Simulation summary

1. HfW3C2N2 [R-3m]: OFR2 heat of formation -0.24 eV per atom
2. double perovskite Ba2MgMoO6: PBEsol energy at which optical absorption first reaches 10 per micrometre 2.797 eV, optical reflectivity at a wavelength of 589 nm 19.88 %, refractive index at 589 nm 2.609, k at 589 nm 0.001, refractive index at 193 nm 2.510, k at 193 nm 0.202